SevenNet-0 (machine-learned potential) predicts that Ni₂TiNa₂S₄ (C2/m) has a formation enthalpy of -0.95 eV/atom. HSE06 hybrid DFT predicts that Cu replacing Al (CuAl) (site 1 of 2) in D022 titanium trialuminide (1-in-27 replacement) has a substitution energy of 1.22 eV. r2SCAN meta-GGA gives Pb replacing Al (PbAl) in AlBa₂ (I4/mmm) (1-in-9 replacement) a density of states N(E) averaged over approximately E_F ± 0.4 eV of 0.830 states/eV per atom. r2SCAN meta-GGA gives CdGa6N2P5 (C2) (middle pair) (remark: doubtful: the reference from which the result counts may be unsound) a pair interaction energy (negative = attractive) of -0.181 eV. r2SCAN meta-GGA predicts that spinel VMg₂O₄ has an atomic volume of 10.3 Å³ per atom. RPA@r2SCAN gives MnNa₂H₆ (Fm-3m) (remark: doubtful: it includes the strain energy of another functional's geometry) a formation enthalpy of -0.09 eV/atom. HSE06 hybrid DFT predicts that HgZn2Se2Te (P3m1) has a formation enthalpy of -0.60 eV/atom. DSH gives Bi replacing As (BiAs) in SnBe₂SiAs₄ (I-4) (25% Bi-doped) a calculated widest band gap in the vicinity of the Fermi level of 0.750 eV and a calculated electronic gap between occupied and empty levels of 0.750 eV.